Calculated properties

The band of the Hf-O stretch of O bonded to C and Hf (mixed with the O-C stretch of CH3 bonded to O; one mode per cell) at the reacting site after the step O-H* + O-Hf(OMe)3* → (O)2Hf(OMe)2* + MeOH (earlier: Hf(OMe)4 monomer binds at O-H and loses OMe as MeOH) on amorphous SiO2 with 4.1 OH per nm² (1.5 nm² cell) was studied in rev-vdW-DF2 (remark: one small patch, and a learned potential made the glass; the product may have lower forms), where its ⟨d⟩ of the stretching bonds equals 1.908 Å.